low-density amorphous InGaZnO4 (4.75 g/cm³), H atom (neighbours Ga at 1.57 Å (which has 3 O), In at 2.17 Å (4 O); nearest O at 2.62 and 2.69 Å; H at 2.27 Å) at an O vacancy holding two H (charge 0; as two H on metals; the missing O was bonded to 2 In and 1 Ga; nearest metals Ga at 1.9 Å, In at 2.3 Å, In at 2.3 Å, In at 3.5 Å and Zn at 4.0 Å)
functional: LAK on r2SCAN geometries
remark: such values missed their lab check, which had only other elements; a learned potential made the glass
²H quadrupolar coupling constant (C_Q): 0.077 MHz
electric field gradient asymmetry parameter: 0.27